DFT results

B2GP-PLYP-D3(BJ)//ωB97X-D3(BJ) gives the gas-phase dissociation SbH2(OEt) → SbH(OEt) + H (remark: not checked against measurements) a D_0 of 2.67 eV.
PBE0-D3(BJ)/SMD//B3LYP-D4 with 12 explicit outer waters gives the aqueous equilibrium [Bi(H2O)8]³⁺ ⇌ [Bi(OH)(H2O)5]²⁺ + 2 H2O + H⁺ (remark: the same calculation in ωB97M-V/SMD missed its lab check; the method's mean absolute error on like measurements is 2.2 log units) a pK_a at 25 °C of 0.8.
DFT-HSE06 predicts that a pair made of an oxygen-on-nitrogen antisite defect and a silicon monovacancy in sinoite (Si$_2$N$_2$O) (in its lowest form at each charge) (remark: not checked against measurements) has a (+/0) level relative to the valence band maximum of 1.33 eV, a d(E$_T$ − E$_V$)/dp, +1/0 level of -4 meV/GPa and a shift per unit pressure of the (+1/0) trap depth measured from the conduction band edge, E$_C$ − E$_T$ of 62 meV/GPa.
LAK ΔSCF on r²SCAN geometries gives an In atom (neighbours O at 2.05, 2.10 and 2.18 Å; H at 1.70 Å; nearest metal Zn at 2.99 Å; 1.7 Å from the defect) at an O vacancy holding two H (charge 0; as two H on metals; the missing O was bonded to 2 In and 1 Ga; nearest metals Ga at 1.9 Å, In at 2.3 Å, In at 2.3 Å, In at 3.5 Å and Zn at 4.0 Å) in InGaZnO$_4$ (amorphous, low density, 4.75 g/cm³) (remark: not checked against measurements; a learned potential made the glass) a XPS chemical shift ΔE$_b$ of the In 3d level relative to its mean in the defect-free film of 0.01 eV.
r²SCAN molecular dynamics predicts that a recoil event initiated on the silicon sublattice of Si in Fd-3m (bonded to 4 Si, 144-atom cell at 0 K, kicked along [0.72 1 0.27], 24° from pointing at a bonded neighbour, on a line that passes 1.0 Å from the Si atom 2.1 Å ahead, one trajectory after a recoil of 20.6 eV) (remark: from the last frame, without relaxing) has a final N$_{vac}$(Si) of 1, a total number of atoms left in interstitial, off-lattice or antisite positions of 1, a number of atoms relocated to another lattice site of their own species of 0.00 and a final displacement of the primary knock-on atom of 0.9 Å.
a collision-limit estimate on CCSD(T)//PBE0-D3(BJ) predicts that the gas-phase reaction AlH2(OiPr) → AlH(OiPr) + H (remark: not checked against measurements) has a log10 of the upper-bound first-order rate constant (s⁻¹) in the high-pressure limit at 200 °C of -22.5, a log10 of the upper-bound first-order rate constant (s⁻¹) in the high-pressure limit at 300 °C of -15.6 and a log10 of the upper-bound first-order rate constant (s⁻¹) in the high-pressure limit at 400 °C of -10.8.
a mean-field microkinetic model on RPBE//rev-vdW-DF2 (worse than guessing on published processes) gives thermal ALD of WSi2 on Si-terminated tetragonal WSi2(112) from W(C6H6)2, then SiH4, then H2 (doses: 10 Pa for 2 s then 100 Pa for 10 s then 100 Pa for 10 s, with 5 s purges) (remark: this model missed its lab check; the model has no sink for the precursor's carbon, so any that stays limits growth; saturation is unsure, as dense layers rebuild the surface; no growth of WSi2; that may be false, as this functional puts deposition too far uphill; not yet steady) a net Si growth per cycle at 300 °C of 0.0086 atoms/nm² and a net W growth per cycle at 300 °C of 0.00 atoms/nm².
r²SCAN+rVV10 predicts that the reaction O-H* + ZnEt2 → O-ZnEt* + C2H6 (first ligand exchange) on hydroxylated anatase TiO$_2$(001) (4.7 terminal OH nm⁻²) (1.28 nm² cell) has a r(Zn-O), bond formed, in the product geometry of 1.90 Å.
ωB97M-V//ωB97X-D3(BJ) gives F atom loss from gaseous InHFCl to form InHCl (remark: not checked against measurements) a D_0 of 4.80 eV.
r²SCAN+rVV10 on rescaled rev-vdW-DF2 geometries predicts that a single Ag_Al defect 5.4 Å beneath the Al-terminated Al$_3$Ti(110) surface (remark: the same calculation in rev-vdW-DF2 missed its lab check on pure metals) has a ΔE$_{sub}$ (Ag from Ag(s), Al to Al(s)) of 1.16 eV.
PBE0-D3(BJ) on r²SCAN+rVV10 geometries predicts that the reaction Si-O + CH3OH → Si-OCH3 + H-O of one molecule with one Si-O bond in organosilicate glass (SiCOH) with two methyl groups to three Si (modelled as Si27C18O45H54) (at one 1.63 Å bond picked for a low transition state, with the attacked Si bonded to 4 O, and the leaving O to 2 Si at an angle of 134° to the bond) (remark: the same calculation in r2SCAN+rVV10 missed its lab check on reaction energies; the glass is a bond-switching model) has a ΔE$_{rxn}$ (vs. free molecule + empty glass, negative = favourable) of -0.44 eV.
RPBE on r²SCAN geometries gives silver impurity atoms dissolved in Nb$_2$N in P-31m (rich limits set by the pure elements or spontaneous vacancies, ignoring other compounds) (remark: not checked against measurements) an activation energy for interstitial diffusion at equilibrium under Nb-rich conditions, referenced to the most stable site of 4.76 eV and an activation energy for interstitial diffusion at equilibrium under N-rich conditions, referenced to the most stable site of 5.98 eV.
harmonic transition-state theory on RPBE//rev-vdW-DF2 predicts that ring opening of adsorbed cyclo[C(C)CHCHCHCH] to CHCHCHCHCC* on Mo(110) has a log10 k$_{fwd}$ (s⁻¹) at 200 °C of 8.9, a log10 k$_{fwd}$ (s⁻¹) at 300 °C of 9.6, a log10 k$_{fwd}$ (s⁻¹) at 400 °C of 10.1 and a log₁₀ of the backward rate constant k$_b$ (s⁻¹) at 300 °C of 4.4.
DFT-PBEsol predicts that a Ru adatom on Ag(111) (remark: the same calculation in r2SCAN+rVV10 missed its lab check on metal adatoms) has an adsorption energy relative to the free atom (negative = bound) of -3.047 eV.
LAK on r²SCAN geometries predicts that a Ga atom (bonded to 5 O; 3.58 Å from the defect) at interstitial H (charge +1; as a hydroxyl; nearest metals Ga at 2.4 Å, Ga at 2.5 Å, In at 2.6 Å, In at 2.9 Å and In at 3.1 Å) in amorphous indium-gallium oxide (1:2 In:Ga) (remark: such values missed their lab check; a learned potential made the glass) has a ⁷¹Ga quadrupole coupling C_Q (eQV_zz/h) of 24.7 MHz.
rev-vdW-DF2 predicts that PtO(acac) adsorbed on Pt(111) (acac: acetylacetonate) has a shortest bond from adsorbate Pt to surface Pt of 2.60 Å, a shortest interfacial C–Pt bond, adsorbate C to surface Pt of 2.19 Å, a shortest interfacial O–Pt bond, adsorbate O to surface Pt of 1.96 Å, a maximum C-C bond length within the adsorbate of 1.50 Å, a length of the longest Pt-O bond within the adsorbed species of 2.21 Å and a length of the longest C-O bond within the adsorbed species of 1.27 Å.
B3LYP-D4/C-PCM predicts that the first transition state in the aqueous cleavage of the Si-O bond of Si(OSiH3)2F-OSiH3 (a cluster model of SiO2) by water (helped by HF) (3 further explicit waters, etchant at 1 mol/L, associative path; at this point: Si-O forms) has a Si–O(leaving group) distance of 1.640 Å, an imaginary frequency magnitude of 110 cm⁻¹, a forming Si–O bond distance of 2.281 Å and a forming bond–leaving group bond angle of 83 °.
DFT-r2SCAN predicts that a Zn atom (bonded to 4 O; 2.50 Å from the defect) at interstitial H (charge +1; as a hydroxyl; nearest metals Zn at 2.5 Å, Zn at 2.5 Å, In at 2.7 Å, In at 2.9 Å and Zn at 3.1 Å) in amorphous indium-zinc oxide (1:2 In:Zn) (remark: not checked against measurements; a learned potential made the glass; includes a lasting rearrangement of the glass; without the cell's charged background, about 0.2 eV higher per unit of positive charge; with the core hole its sign may differ) has an initial-state Zn 1s core-level shift (CLS) from the mean Zn binding energy in the defect-free film of 0.19 eV and an initial-state Zn 1s core-level binding energy shift relative to the same atom in the defect-free structure of 0.28 eV.
ωB97M-V//ωB97X-D3(BJ) predicts that the gas-phase dissociative electron attachment e⁻ + Ta(NtBu)(NH2) → Ta(NtBu)⁻ + NH2 (remark: not checked against measurements) has a 0 K thermochemical threshold energy of 3.66 eV.
r²SCAN with HSE06 band edges gives interstitial Au in α-quartz SiO2 in P3221 (remark: a lower state may be missing; a further charge may be stable) a lowest charge state that is stable of -1 e.
CCSD(T)//ωB97X-D3(BJ) predicts that the gas-phase dissociation HfS → Hf + S (remark: not checked against measurements; includes a large, rough spin-orbit shift; an atom's spin-orbit lowering may be too small) has a D_0 of 6.03 eV.
HSE06 ΔSCF on r²SCAN geometries gives a pair made of a substitutional carbon impurity at the silicon site and a nitrogen monovacancy in beta-Si$_3$N$_4$ (charge +3, on the N site with 3 Si at 1.73 Å, atom: N with 1 C at 1.40 Å and 2 Si at 1.82 to 1.84 Å, 1.4 Å from the defect) (remark: such values missed their lab check) a N 1s core-level shift relative to the same site in the perfect crystal of 2.67 eV and a N 1s BE shift referenced to the mean over N sites in the pristine host of 2.77 eV.
DD-r²SCAN predicts that a pair made of an interstitial fluorine atom and an interstitial hydrogen atom in m-HfO$_2$ (net spin 1 μB at charge -1 and 0 μB at charge -2, in a metastable form at charge -1) (remark: one charge is never the lowest (negative U); the pair isn't bound at some charges; such values missed their lab check) has a FWHM at 0 K of the luminescence from electron capture by a centre of charge -1 of 0.69 eV.
HSE06 on r²SCAN geometries gives an O atom (bonded to 3 Ga; 3.66 Å from the defect) at interstitial H (charge -1; as H on metal; nearest metals Ga at 1.6 Å, Ga at 1.9 Å, Ga at 2.8 Å, Ga at 2.9 Å and Ga at 2.9 Å) in amorphous form of Ga$_2$O$_3$ (remark: such values missed their lab check; a learned potential made the glass; usually not the lowest form at this charge) a C_Q (e²qQ/h) of ¹⁷O of 5.73 MHz.
PBE0-D3(BJ)/SMD//B3LYP-D4 gives the aqueous cleavage of the Ge-Ge bond of GeH(GeH3)2-GeH3 (a cluster model of germanium) by HF (3 further explicit waters, etchant at 1 mol/L, direct path with no adduct) (remark: this method missed its lab check; the change with temperature is unreliable; ωB97M-V's barriers for Ge and SiGe are far above those from measured etch rates) a log10 of the per-bond transition state theory rate in s⁻¹ at 80 °C in 1 M etchant of -13.7.
harmonic transition-state theory on rev-vdW-DF2 gives the bond-breaking step (CH$_3$)$_3$CNH$_2$* → CH$_3$C(CH$_2$)(CH$_3$)NH$_2$* + H* on fluorine-precovered iridium (111), 11.6 F nm⁻² (1.03 nm² cell) (remark: this method missed its lab check on clean surfaces' barriers; may be too fast, as any rise to the separated fragments isn't counted) a log10 k$_{fwd}$ (s⁻¹) at 200 °C of 9.0, a log10 k$_{fwd}$ (s⁻¹) at 300 °C of 9.6 and a log10 k$_{fwd}$ (s⁻¹) at 400 °C of 10.1.
ωB97M-V//ωB97X-D3(BJ) gives the gas-phase reaction RuO4 + Si(NH2)(OSiH3)3 → RuO3(NHSi(OSiH3)3)(OH) (second reactant: a molecular model of an amino group on oxide; surface modeled: silicon oxynitride) (remark: not checked against measurements; spin-contaminated; part of the path wasn't followed, so the barrier may be higher) a Δ‡H at 298 K (singlet PES, referenced to separated reactants) of 129.6 kJ mol⁻¹.
optB88-vdW//r²SCAN+rVV10 gives the reaction O-H* + MoCl5 → O-MoCl4* + HCl at a full inhibitor layer of butylsilane (bound by SiH3(nBu) + H* → SiC4H11* + H2; 2.7 per nm²) on amorphous Al$_2$O$_3$ with 7.2 OH/nm² (1.11 nm² cell) (remark: not checked against measurements; one patch of a glass that a learned potential made; the separated products may be too high; the slab has a lower form) a ΔE$_{rxn}$ (separated reactants → separated products) of -0.41 eV.
r²SCAN-D4/SMD//B3LYP-D4 gives the aqueous cleavage of the Si-N bond of SiF3-N(SiH3)2 (a cluster model of silicon nitride) by NH2OH (by its O) (3 further explicit waters, etchant at 1 mol/L, associative path) (remark: this method missed its lab check) a ΔG(separated reactants → reactant complex) at 25 °C of 25.7 kJ mol⁻¹, a G$_{rel}$ of the Si–O bond-forming, H-transfer transition state TS1 (25 °C, zero at separated reactants) of 37.8 kJ mol⁻¹, a Gibbs free energy of the first intermediate (adduct) relative to the separated reactants at 25 °C of -27.9 kJ mol⁻¹, a relative Gibbs energy of TS2 (2 H transfers, 25 °C, separated reactants = 0) of 21.6 kJ mol⁻¹, a G(INT2, adduct) − G(separated reactants) at 25 °C of 8.6 kJ mol⁻¹ and a Gibbs energy of the third activated complex (Si-O bond forming) minus the summed Gibbs energies of the individual reactants at 25 °C of 30.4 kJ mol⁻¹.
transition-state theory on ωB97M(2)//PBE0-D3(BJ) gives the gas-phase reaction Sb(NMe2)3 + H2O → Sb(NMe2)2(OH) + HNMe2 (remark: not checked against measurements; the barrier from the reactants' complex may be much higher) a lg(k′/s⁻¹) at 200 °C and 100 Pa coreactant partial pressure, pseudo-first-order of -0.5, a lg(k′/s⁻¹) at 300 °C and 100 Pa coreactant partial pressure, pseudo-first-order of 0.0 and a lg(k′/s⁻¹) at 400 °C and 100 Pa coreactant partial pressure, pseudo-first-order of 0.4.
LC-ωPBE-D3(BJ)/SMD//B3LYP-D4 gives H$_3$PO$_4$-induced Al–O bond scission in Al(OH)$_2$(H$_2$O)-OSi(OH)$_3$ (a cluster representing aluminum silicate) in water (3 further explicit waters, etchant at 1 mol/L, a path on which the metal first binds the new group) (remark: this method missed its lab check; the metal has fewer neighbors than in many solids, so may react far more easily than its film; the metal may hold too few waters; ωB97M-V's barriers on metals are below measured ones; forms with a further bridge, which can be much lower, were left out) an activation free energy at 25 °C (largest rise from the reactants or any earlier minimum) of 35.9 kJ mol⁻¹ and a log10 of the per-bond transition state theory rate in s⁻¹ at 25 °C in 1 M etchant of 6.5.
LAK + Landauer transport gives Cl segregated at the fcc Rh Σ5 (210)[001] symmetric tilt GB (substituting for Rh, 1.24 solute atoms per nm²) (remark: the same calculation in r2SCAN missed its lab check on pure metals' clean boundaries; may not be converged) an excess specific resistance relative to the clean boundary of 0.077 fΩ m², an area-specific resistance of 0.379 fΩ m², an average reflection probability R of 47.3 % and an area-normalized Landauer conductance of 1.249 ×10¹⁵ S/m².